First-principles data

We ran HISS on Ba6Na2CdIn3 (space group Immm) (remark: doubtful: it includes the strain energy of another functional's geometry) and found that its energy of mixing from Ba2CdIn and Ba2NaIn in the Fm-3m structure is -5.213 meV/atom.